First-principles data

Calculations on the first transition state in the aqueous cleavage of the Ge-O bond of Ge(OH)3-OSiH3 (a cluster model of SiGe's oxide) by H3PO4 (3 further explicit waters, etchant at 1 mol/L, associative path; at this point: Ge-O forms) with B3LYP-D4/C-PCM yield a length of the Ge–O bond to the leaving group of 1.772 Å, an imaginary-mode frequency νi (magnitude) of 51 cm-1, a Ge···O distance for the bond being formed of 2.689 Å and a bond angle between the attacking and departing groups of 175 degrees. With B3LYP-D4/C-PCM, we obtain for the intermediate in the aqueous cleavage of the Ge-O bond of Ge(GeH3)3-OH (a cluster model of germanium) by H2O2 (keeping its O-O bond) (3 further explicit waters, etchant at 1 mol/L, associative path; at this point: adduct) a length of the Ge–O bond to the leaving group of 2.028 Å.